Calculated properties

| crystal | symmetry | system | functional | remark | result | experimental value |
|---|---|---|---|---|---|---|
| β-NbO(PO4) | Pnma | - | r²SCAN | - | mass per unit volume 3.31 g cm⁻³; energy relative to competing phases -37 meV/atom; cohesive energy of the solid 6.10 eV per atom | - |
| Al2 Mo3 N6 | P6_322 | (11-20) slab | r²SCAN | - | WF 3.69 eV | - |
| Co3 Mn2 Sb2 | R3m | - | r²SCAN | - | shear modulus of elasticity 82 GPa; elastic modulus (E) 207 GPa | - |
| AgHg2InSe4 | Cm | - | r2SCAN+rVV10 | - | mass per unit volume 6.93 g cm⁻³; energy relative to competing phases 29 meV/atom; cohesive energy of the solid 2.61 eV per atom | - |
| Bi2 O6 W1 | P2_12_12_1 | - | HSE06 | - | calculated Eg 3.71 eV | - |
| CaCu5-type ThNi5 | - | (11-22) slab | r²SCAN | - | WF 3.91 eV | - |
| HoNi4In | F-43m | (100) surface | RPBE | - | ΔE_ads of undissociated NH3 at the RPBE level -0.77 eV | - |
| Ca2Rh2In | Immm | neutral Ca vacancy | r²SCAN | - | vacancy-induced change in total magnetic moment 0.00 μB | - |
| In1 N2 Ti3 | P6_3/mmc | (10-11) slab | r²SCAN | - | E_surf 1.66 J m⁻² | - |
| anti-CdI2-type Ti2O | P-3m1 | (0001) slab | r²SCAN | - | E_surf 1.81 J m⁻² | - |
| Li2CaS2 | P-3m1 | (0001) surface | r2SCAN+rVV10 | - | semilocal ionisation potential IP = E_vac − EV 4.58 eV; electron affinity χ from a semilocal functional 0.86 eV | - |
| Cu1 Li1 Mg1 Se2 | P3m1 | (01-12) slab | r²SCAN | - | E_surf 0.41 J m⁻² | - |
| CaV7O8 | Fm-3m | - | r2SCAN+U | - | atomic volume 10.5 A^3/atom | - |
| ordered MnGe0.25Si0.75 | R3 | - | r²SCAN | - | average formation energy E_f for a vacancy set 1.36 eV | - |
| Pa1 Se4 Th1 | P2/m | - | r2SCAN+D4 | - | incompressibility 24 GPa | - |
| S4 Sc4 Se1 | C222_1 | (110) slab | r²SCAN | - | H2 adsorption energy ΔE_ads in the molecular state from r2SCAN -0.24 eV | - |
| Sc2HfPt3SnSb2 | I-4m2 | - | r2SCAN+rVV10 | - | incompressibility 136 GPa | - |
| N5 Re4 V3 | P-6m2 | (0001) slab | r²SCAN | - | E_surf 2.68 J m⁻² | - |
| S3 Se1 Sn1 Sr3 | R3m | - | QSGW | - | minimum direct band gap (QSGW) 2.57 eV | - |
| La1 O4 Ta1 | P2_1 | O vacancy | r2SCAN, against HSE06's band edges | - | oxygen vacancy donor level below the conduction band minimum 0.41 eV; depth of the deepest CTL from the closest band edge 0.81 eV | - |
| Ga2 Pt3 Si4 | P-3m1 | (01-13) slab | r²SCAN | - | E_surf 1.19 J m⁻² | - |
| F36 Na6 Nb5 Sb1 | P1 | (001) slab | band alignment in G0W0 (on r2SCAN's bands) | from the mean of two unlike faces | E_vac − E_VBM at the G0W0 level 13.52 eV; E_vac − E_CBM (G0W0, most stable face) 3.29 eV | - |
| As3 Sc4 Se1 | P-3m1 | - | r²SCAN | - | ΔHf -1.64 eV per atom | - |
| Ga1 Hg1 O2 | C2/m | - | r2SCANh | - | calculated Eg 0.48 eV | - |
| Mg3Hf4NbN8 | P-4m2 | - | r²SCAN | - | mass per unit volume 9.32 g cm⁻³; energy relative to competing phases 21 meV/atom; cohesive energy of the solid 6.37 eV per atom; DOS at EF 0.09 per eV per atom | - |
| C1 Ru2 Si1 W3 | Fd-3m | (100) slab | r²SCAN | - | WF 4.27 eV | - |
| B20 RhSi | P213 | - | r²SCAN | - | ΔHf -0.81 eV per atom | formation enthalpy -122.17 kJ/mol |
| defect chalcopyrite ZnAl2Se4 | - | (100) slab | r2SCAN+rVV10 | - | E_surf 0.70 J m⁻² | - |
| Ca1 O4 V2 | P2_1/c | - | r2SCAN+U | - | magnetic moment 0.00 μB per atom | - |
| Ca2 O3 Th1 | P6_3/mmc | - | HSE06 | - | calculated Eg 0.00 eV | - |
| La1 Li1 O6 Sr1 Te1 | Pc | - | r²SCAN | - | ΔHf -2.55 eV per atom | - |
| ordered AlSb0.5As0.5 | R3m | - | HSE06 | - | calculated Eg 1.19 eV | - |